First-principles data

At the DFT (PBEsol) level, the neutral oxygen interstitial (O$_{\mathrm{i}}$) in Hf$_{3}$Al$_{4}$C$_{6}$ (space group R$\bar{3}$m) (52-atom simulation cell) shows an electronic density of states near the Fermi level (within about 0.4 eV) of 0.140 states/eV per atom.